Computed values

With HSE06, we obtain for MoMnNi6 (space group P-6m2) (remark: doubtful: the cell isn't fully relaxed) a magnetic moment of 0.94 μB per atom. Calculations on C₆H₁₅Cl₃CuN₂O (space group Pna2₁) (at 1 GPa) with r2SCAN+D3(BJ) yield a magnetic moment of 0.04 μB per atom. With HSE12, we obtain for MgMn₄S₃Se₂ (space group R3m) (keeping the MgCd₄S₃Se₂ lattice) a magnetic moment of 2.00 μB per atom. Calculations on In₂NiFeF₇ (space group Imm2) with r²SCAN yield a magnetic moment of 0.27 μB per atom. With r²SCAN, we obtain for Ni4Se (space group I-42m) (on the lattice of Pd4Se) a magnetic moment of 0.39 μB per atom. Experimentally, unstrained Co2FeSi (Fm-3m) has a saturation moment per atom of 1.49 μB (bulk). Calculations on Co₂FeSi (space group Fm-3m) (+1.5% [111] uniaxial strain) with r²SCAN yield a magnetic moment of 1.50 μB per atom. With SCAN, we obtain for AgMnS₂ (space group R3m) (keeping the AgMnSe₂ lattice) a magnetic moment of 1.00 μB per atom. With r²SCAN, we obtain for VFe2Ni3 (space group P4/mmm) (+1.6% biaxial strain in the (001) plane) a magnetic moment of 1.18 μB per atom.